Calculated properties

InRu2Zr3 in P4/mmm, tetragonal; r2SCAN; nearest neighbours (Zr–Ru): 2.80 Å; nearest neighbours (Zr–In): 3.17 Å
Sr4Fe3IrO12 in P4/m; r2SCAN+U; nearest neighbours (Fe–O): 1.87 Å; nearest neighbours (Ir–O): 1.92 Å; nearest neighbours (Sr–O): 2.61 Å
ZnCuPdZr in F-43m, cubic; r2SCAN; nearest neighbours (Pd–Zn): 2.73 Å; nearest neighbours (Zr–Cu): 2.73 Å; nearest neighbours (Zr–Pd): 2.73 Å
Na2(OH)F in P21/m; r2SCAN+rVV10; nearest neighbours (O–H): 0.96 Å; nearest neighbours (Na–O): 2.28 Å; nearest neighbours (Na–F): 2.30 Å
Ni2ZrScSb2 in I-42d, tetragonal; r2SCAN; nearest neighbours (Zr–Ni): 2.62 Å; nearest neighbours (Ni–Sb): 2.64 Å; nearest neighbours (Sc–Ni): 2.66 Å
VCoNaSe3 in P2_1/m, monoclinic; r2SCAN; nearest neighbours (Co–Se): 2.34 Å; nearest neighbours (V–Se): 2.54 Å; nearest neighbours (Na–Se): 2.95 Å
C14H13N3O8 in P-1, triclinic; r2SCAN+rVV10; nearest neighbours (C–C): 1.38 Å
BiSrNa in P-62m, hexagonal; r2SCAN+rVV10; nearest neighbours (Na–Bi): 3.18 Å; nearest neighbours (Sr–Bi): 3.49 Å
CuRu3Ca2Ge4 in P-4m2, tetragonal; r2SCAN; nearest neighbours (Ru–Ge): 2.42 Å; nearest neighbours (Cu–Ge): 2.44 Å; nearest neighbours (Ca–Ge): 3.21 Å
FeNi2InC in P4/mmm; r2SCAN; nearest neighbours (Fe–C): 1.93 Å; nearest neighbours (Ni–C): 1.94 Å; nearest neighbours (Ni–In): 2.73 Å
Ta5WMn4 in P4/mmm; r2SCAN; nearest neighbours (Ta–Mn): 2.65 Å; nearest neighbours (Ta–W): 2.76 Å
Fe6HoGe6 in Cmcm, orthorhombic; r2SCAN; nearest neighbours (Fe–Ge): 2.48 Å; nearest neighbours (Ge–Ge): 2.52 Å; nearest neighbours (Ho–Ge): 2.82 Å
C11H8BrN3O3 in P21; r2SCAN+rVV10; nearest neighbours (H–N): 1.01 Å; nearest neighbours (C–H): 1.08 Å; nearest neighbours (C–N): 1.16 Å; nearest neighbours (O–N): 1.22 Å; nearest neighbours (C–O): 1.35 Å; nearest neighbours (C–C): 1.38 Å
Co4Si in P-1; r2SCAN; nearest neighbours (Co–Co): 2.41 Å; nearest neighbours (Co–Si): 2.41 Å
Yb2Fe2O7 in Fd-3m; r2SCAN+U; nearest neighbours (Fe–O): 1.94 Å; nearest neighbours (Yb–O): 2.15 Å
UFrF6 in R-3, rhombohedral; r2SCAN+U; nearest neighbours (U–F): 2.08 Å; nearest neighbours (Fr–F): 3.17 Å